Computed values

We ran DFT (PBEsol) on monoclinic CdSn₅Te₂S₄ (space group C2/m) (remark: doubtful: the cell and its end members may not have kept one structure) and found that its enthalpy of mixing ΔH_mix from the C2/m end members CdSn₅Te₆ and CdSn₅S₆ is 35.32 meV per atom. We ran hybrid DFT (HSE06) on monoclinic CdSn₅Te₅S (space group Cm) (remark: doubtful: it includes the strain energy of another functional's geometry) and found that its enthalpy of mixing ΔH_mix from the C2/m end members CdSn₅Te₆ and CdSn₅S₆ is 0.444 meV per atom.